DFT results

1. LiNi3Sn2 in P6/mmm: r²SCAN mass density 7.13 g/cm³, formation energy with respect to competing phases 104 meV per atom, cohesive energy of the solid 3.82 eV atom⁻¹, electronic DOS g(E_F) 0.39 per eV per atom
2. MoReO5 in Amm2: r²SCAN mass density 6.72 g/cm³, cohesive energy of the solid 5.75 eV atom⁻¹, electronic DOS g(E_F) 0.338 per eV per atom
3. ZrCuSi2 in P4/nmm: r²SCAN mass density 5.66 g/cm³, formation energy with respect to competing phases 23 meV per atom, cohesive energy of the solid 5.27 eV atom⁻¹, electronic DOS g(E_F) 0.36 per eV per atom
4. TlH2PO4 in Pca21: r²SCAN+rVV10 mass density 4.93 g/cm³, formation energy with respect to competing phases -13 meV per atom, cohesive energy of the solid 4.43 eV atom⁻¹ [measured: TlH2PO4 (phase not stated): density = 4.726 g/cm³ (monoclinic)]
5. HCl in P63/m: PBE+D3 mass density 1.48 g/cm³ [measured: HCl (solid): density = 1.503 g/cm³ (78 K)]
6. CuTi4N3 in P63/mmc: r²SCAN mass density 5.63 g/cm³, formation energy with respect to competing phases 78 meV per atom, cohesive energy of the solid 6.10 eV atom⁻¹, electronic DOS g(E_F) 0.39 per eV per atom
7. Si2Se3Cl2 in Imm2: r²SCAN+D4 mass density 3.21 g/cm³
8. LaAlSiH in P3m1: r²SCAN mass density 4.54 g/cm³, formation energy with respect to competing phases 12 meV per atom, cohesive energy of the solid 4.23 eV atom⁻¹, electronic DOS g(E_F) 0.44 per eV per atom
9. YCuS2 in P3m1: r²SCAN mass density 4.44 g/cm³, formation energy with respect to competing phases 6 meV per atom, cohesive energy of the solid 5.08 eV atom⁻¹
10. InPbPSe in P3m1: rev-vdW-DF2 mass density 6.06 g/cm³, formation energy with respect to competing phases 170 meV per atom
11. Sc2Se2S in Immm: r²SCAN+rVV10 mass density 4.08 g/cm³, formation energy with respect to competing phases 34 meV per atom, cohesive energy of the solid 5.40 eV atom⁻¹
12. La3Ga in Pm-3m: PBEsol mass density 7.15 g/cm³, electronic DOS g(E_F) 1.34 per eV per atom